DFT results

Compound	Symmetry	Case	Theory	Substitution energy E_sub [eV]
SnGe11	P3m1	P substituting for Ge (site 10 of 11), 1 in 44	PET-OMAD-S (machine-learned potential)	0.41
Ti₂CoAuGe₂	No. 31	zinc dopant on a gold site (Zn_Au), 1 in 4	DFT (PBEsol)	0.04